Simulation summary

Calculations on the ordered Ga₀.₅Al₀.₅As₀.₅Sb₀.₅(010) surface (space group No. 26) (14.4 Å thin film) with HSE06 yield a calculated minimum direct band gap of 0.929 eV.
Calculations on C14 HfMn₂ (space group No. 194) with r2SCAN (remark: doubtful) yield a DOS near E_F (about ±0.4 eV) of 0.776 states/eV per atom.
Calculations on the point defect Ag_Cu in HgBa₂CuO₄ (space group No. 123) (sublattice concentration 1/4) with PBEsol yield a DOS near E_F (about ±0.4 eV) of 0.096 states/eV per atom.
Calculations on PbGe₂F₆ (space group No. 12) with OFR2 yield a calculated minimum direct band gap of 3.507 eV.
Calculations on Zr2V2CuAg3Ga8 (space group Fmm2) with HSE06 yield a degree of spin polarisation around E_F of -5.00 % and a largest atomic spin magnetic moment of 2.446 μ_B.
Calculations on the Fe₆CoPd₅(001) surface (space group No. 71) (5.6 Å thin film) with PBEsol+DMFT yield a calculated bandgap of 0.00 eV.
Calculations on a nanosheet of Mo₂VSe₅Te (space group No. 8) (1 layer thick) with HSE06+D3(BJ) yield a net magnetization of 0.11 μB per atom.
With LDA, we obtain for Ba₂CaCdTi₂Se₈ (space group No. 6) (remark: doubtful) a conduction-band effective mass of 1.66 mₑ.
With vdW-DF-cx, we obtain for the point defect As_Sb in A15 V₃Sb (sublattice concentration 1/8) a DOS near E_F (about ±0.4 eV) of 0.852 states/eV per atom.
With N12, we obtain for a nanosheet of Ge₆SnTe₈ (space group No. 148) (1 layer thick) (remark: doubtful: it includes the strain energy of another functional's geometry) an E_form of -0.05 eV/atom.
With PBEsol, we obtain for a (001) surface slab of La₃Ag₂Al₄ (approximately 8 Å thick, indexed in the unit cell of the ordered structure) a WF of 3.36 eV.
Calculations on HfAuIn (space group No. 187) with r2SCAN yield an E_form of -0.35 eV/atom.
Calculations on ZrSbSe (space group No. 71) with PET-OMAD-S (machine-learned potential) yield a lowest zone-center optical phonon frequency (negative if imaginary) of 67.64 cm-1.
With r2SCAN, we obtain for Si substituting for C in Nb2GaC MAX phase (space group P63/mmc) (1 in 8) a DOS near E_F (about ±0.4 eV) of 0.432 states/eV per atom.
With LDA, we obtain for CaMgLa₂ (space group No. 123) a DOS near E_F (about ±0.4 eV) of 1.348 states/eV per atom.
Calculations on the point defect Pd_Cr in rock-salt chromium nitride (sublattice concentration 1/16) with optB86b-vdW (remark: not the ground state) yield a DOS near E_F (about ±0.4 eV) of 0.990 states/eV per atom, a degree of spin polarisation around E_F of 47.39 % and a largest atomic spin magnetic moment of 2.087 μ_B.
Calculations on the point defect Se_O (next to 1 W) in wolframite-type magnesium tungstate (space group No. 13) (sublattice concentration 1/16) with r²SCAN+rVV10 (remark: doubtful: it includes the strain energy of another functional's geometry) yield a substitution energy of 5.76 eV.
With r²SCAN+rVV10, we obtain for the (11-20) surface of CdHg2ZnS4 (space group P3m1) (6.1 Å film) a calculated minimum direct band gap of 1.830 eV.
With r²SCAN+rVV10, we obtain for the point defect Cr_Pt in fluorite-type PtIn₂ (sublattice concentration 1/8) a DOS near E_F (about ±0.4 eV) of 0.400 states/eV per atom, a degree of spin polarisation around E_F of -3.56 %, a net spin magnetization integrated over the cell of 3.964 μ_B and a largest atomic spin magnetic moment of 3.824 μ_B.
Calculations on Ni₅PtAl₂ (space group No. 139) with PBEsol yield a cell volume per atom of 11.6 Å³ per atom.
With r²SCAN+rVV10, we obtain for ScCo₄Sn₂Ge₄ (space group No. 121) an E_form of -0.21 eV/atom.
With HLE17, we obtain for the ScV₂Ga₄(101) surface (space group No. 139) (16.0 Å thin film) a WF of 5.15 eV.
With r2SCAN, we obtain for the point defect Cd_Pd in Hf₃Pd₃Zn₂ (space group No. 193) (sublattice concentration 1/12) a lattice parameter along the a axis of 7.888 Å, a c-axis lattice parameter of 5.190 Å, an average distance from the dopant site to its 11 nearest neighbors of 2.873 Å and a volume change per atom of 0.898 %.
With r2SCAN, we obtain for the point defect Pt_Ta in TaAs (tantalum arsenide) (space group No. 109) (sublattice concentration 1/18) a substitution energy of 2.77 eV.
With MS0, we obtain for the (010) surface of Cs2SrZn2Se4 (space group C2/m) (6.3 Å film) an E_vac − E_CBM of 2.40 eV.
With r2SCAN, we obtain for Hf substituting for La in LaLuO3 (space group Pnma) (1 in 8) a net spin magnetization integrated over the cell of 1 μ_B and a largest atomic spin magnetic moment of 0.176 μ_B.
With PET-OMat-S (machine-learned potential), we obtain for Sr₂N₂Cl (space group No. 15) a G_VRH of 21.16 GPa, a Young's modulus (Voigt–Reuss–Hill average) of 53.94 GPa, a VRH Poisson's ratio of 0.275, an aggregate compressional wave velocity V_P of 4.195 km/s, an aggregate shear-wave velocity V_S of 2.339 km/s and a Debye characteristic temperature from elastic data of 283.3 K.
Calculations on the Rb₅AgAs₂(112̄0) surface (space group No. 166) (8.9 Å thin film) with r²SCAN+rVV10+SOC (remark: doubtful: the gap is so narrow that the bands may be crossed or inverted) yield a calculated minimum direct band gap of 0.079 eV.
With r2SCAN, we obtain for PtAu5Cu6 (space group Immm) a DOS near E_F (about ±0.4 eV) of 0.255 states/eV per atom.
Calculations on Ca₂ZnNAs (space group No. 11) with HSE06 yield a calculated minimum direct band gap of 1.649 eV.
With HSE06, we obtain for a (100) film of Rh2AgSn2 (about 11 Å thick (on the ordered crystal's own axes)) a WF of 4.36 eV.
With r2SCAN, we obtain for a (100) surface slab of CaPdBi (thickness ≈ 11 Å, indices referred to the ordered cell, Sb substituted for the outermost Bi) a DOS near E_F (about ±0.2 eV) of 0.419 states/eV per atom.